Calculated properties

Rb4ClF3 (Pm-3m, no. 221) | PBEsol | B0: 23 GPa
Cs4GaB3Se12 (P1, no. 1) | SevenNet-0 (machine-learned potential) | B0: 10 GPa
ordered Sn0.375Si0.125Ge0.5 (P-43m, no. 215) | r²SCAN | B0: 60 GPa
ScAlO3 (scandium aluminate) (R3c, no. 161) | PBE | B0: 179 GPa; vs expt.: ScAlO3 (orthorhombic perovskite, Pnma): bulk modulus = 232 GPa (298 K)
Pt (platinum) | r²SCAN | B0: 273 GPa; vs expt.: bulk modulus = 278.3 GPa (300 K)
ordered Sc0.5In0.5N (P4/mmm, no. 123) | PBEsol | B0: 196 GPa
Zr3Si3N8 (R3, no. 146) | PET-OMat-S (machine-learned potential) | B0: 148 GPa
GeSSe (Cc, no. 9) | PET-OMat-S (machine-learned potential) | B0: 16 GPa